DFT results

formula; symmetry; case; method; remark; d(V–O) to the closest O atom [Å]; V–O stretching force constant for the nearest O atom [eV/Å²]; d(V–O) for the 2nd–3rd nearest O atoms [Å]; radial force constant kr between V and each of the 2nd to 3rd closest neighbouring O atoms [eV/Å²]; 4th to 5th shortest V–O interatomic distance [Å]; V–O stretching force constant for the 4th to 5th nearest O atoms [eV/Å²]
ZnInGaO4; R3m; substitutional vanadium impurity at the indium site, modeled as ordered, charge state q = +2; DFT-HSE06; its small supercell probably lowers the symmetry; 1.76; 15.1; 1.77; 14.0; 2.13; -2.1